Computed values

According to PBEsol, TiVIr₂O₈ (Immm) (remark: without LO-TO splitting) has a highest Γ-point phonon frequency of 743 1/cm.